{"compound": "Rb5TeCl3", "space_group": "P4/nmm", "method": "r2SCAN+rVV10", "energy above competing phases [meV/atom]": 27}
{"compound": "LaSnI", "space_group": "#166", "method": "r2SCAN+rVV10", "energy above competing phases [meV/atom]": 142, "states at Fermi level [per eV per atom]": 0.36}
{"compound": "AlGe6VO16", "space_group": "#47", "method": "r2SCAN+rVV10", "energy above competing phases [meV/atom]": 18}
{"compound": "Hf2Tl3C", "space_group": "#164", "method": "r2SCAN+rVV10", "energy above competing phases [meV/atom]": 118, "states at Fermi level [per eV per atom]": 0.29}